DFT results

[HSE] AlGa3Ge2O10 [Cm, no. 8] (remark: doubtful: it includes the strain energy of another functional's geometry): alloy formation enthalpy from the Cmcm parent compounds Ga2GeO5 and Al2GeO5 = 4.909 meV atom⁻¹
[HSE] CuGe2O7Sr2(100) surface [P-42_1m, no. 113], 4.1 Å thick film: γ_surf = 0.86 J/m^2
[r²SCAN] intermetallic Mg14NiSn [P-6m2, no. 187], neutral B in an interstitial position, simulation box of 32 atoms: D(E) averaged from about 0.4 eV below to about 0.4 eV above EF = 0.363 states/eV per atom
[GGA-PBEsol] As3BrHg2(010) surface [C2/c, no. 15], 9.3 Å thick film: vacuum work function = 5.24 eV
[r²SCAN] intermetallic Zr5Ir3 [P6_3/mcm, no. 193], Ti at the Zr position (8-fold site), 1/20 substitution: cell parameter a = 8.029 angstrom, lattice parameter c = 5.479 angstrom, ⟨dNN⟩ (dopant site, 8-fold coordination) = 2.744 angstrom, relative change in volume per atom = -0.961 %
[r²SCAN] Al2AsIn3P4 [C2, no. 5]: separation of the closest pair of atoms = 2.363 angstrom
[HSE] intermetallic CaMgAu2(11-20) surface [R-3m, no. 166], 4.7 Å thick film (remark: doubtful: it includes the strain energy of another functional's geometry): γ_surf = 0.76 J/m^2
[r²SCAN] intermetallic Sc2PdAu [P4/mmm, no. 123], Zr at the Sc position, 1/16 substitution: cell parameter a = 3.346 angstrom, lattice parameter c = 6.684 angstrom, ⟨dNN⟩ (dopant site, 14-fold coordination) = 3.085 angstrom, relative change in volume per atom = 0.344 %
[PET-OMat-S (machine-learned potential)] CdSe2Te2Zn3(11-20) surface [R3m, no. 160], 4.2 Å thick film: γ_surf = 0.18 J/m^2
[r²SCAN] intermetallic Pt6Zn8Al [R-3, no. 148]: D(E) averaged from about 0.4 eV below to about 0.4 eV above EF = 0.364 states/eV per atom
[HISS] intermetallic Sc2Au4ZnGa(11-20) surface [R-3m, no. 166], 4.6 Å thick film: vacuum work function = 4.16 eV
[r²SCAN] BiIn2SbTe4 [P2/m, no. 10], Se at the Te position (next to 2 Bi, 3 In and 1 Sb), 1/16 substitution (remark: doubtful: the cells may differ in a second way, such as a distortion that only some of them made, so their differences needn't come from the stated change): substitution energy E_sub = -0.27 eV
[GGA-PBEsol] intermetallic ScIrGa [Pnma, no. 62]: D(E) averaged from about 0.4 eV below to about 0.4 eV above EF = 0.524 states/eV per atom, GH = 35.39 GPa, modulus of elasticity (Hill average) = 98.23 GPa, polycrystalline Poisson's ratio ν (Hill average) = 0.388, aggregate compressional wave velocity VP = 4.350 km s⁻¹, S-wave velocity of the polycrystalline material = 1.861 km s⁻¹
[GGA-PBEsol] barium molybdenum telluride BaMo3Te3, (0001) film, thickness ≈ 11 Å, Ca substituted for the outermost Ba: average nearest-neighbour interatomic distance = 2.777 angstrom, thickness d from the bottommost to the topmost atom = 9.329 angstrom, nearest-neighbor distance between a substituted site and the rest of the film = 3.240 angstrom
[r²SCAN] Na3Tl2Br5 [C2/m]: me* = 0.79 m_0
[HSE12s] intermetallic Rh2Ni3(001) surface [Immm, no. 71], 6.4 Å thick film (remark: doubtful: it includes the strain energy of another functional's geometry): γ_surf = 1.30 J/m^2
[r2SCAN+SOC] Ta2NbW5 [P-4m2]: D(E) averaged from about 0.4 eV below to about 0.4 eV above EF = 0.528 states/eV per atom
[r²SCAN] yttrium scandium aluminum nitride YSc5AlN7 [Cm, no. 8], neutral Y on the Sc site (site 4 of 5), simulation box of 28 atoms: mean radial shift ⟨Δr⟩ of the defect's first neighbours (negative if inward) = 0.069 angstrom, maximum change in position of a host atom = 0.085 angstrom
[HISS] yttrium scandium aluminum nitride YSc4AlN6 [Pm, no. 6], neutral Y on the Sc site (site 1 of 4), simulation box of 24 atoms: theoretical largest gap near EF = 1.795 eV, theoretical energy separation between the highest filled and lowest empty states = 1.795 eV
[SOGGA] intermetallic Pt3Al2(0001) surface [P6_3/mmc, no. 194], 19.4 Å thick film: D(E) averaged from about 0.2 eV below to about 0.2 eV above EF = 0.285 states/eV per atom
[PET-OMat-S (machine-learned potential)] Ag3TeS3 [P21/m]: volume = 23.9 Å^3/atom
[GGA-PBEsol] Al2AsBi(110) surface [I-42d, no. 122], 4.3 Å thick film: γ_surf = 0.50 J/m^2
[v2-sregTM] calcium lanthanum nitride Ca5LaN4 [C2/m, no. 12], (100) surface, 15.2 Å thick film: D(E) averaged from about 0.2 eV below to about 0.2 eV above EF = 0.369 states/eV per atom
[r²SCAN] SrHg3 [P63/mmc], (0001) surface, 5.1 Å film: D(E) averaged from about 0.2 eV below to about 0.2 eV above EF = 0.820 states/eV per atom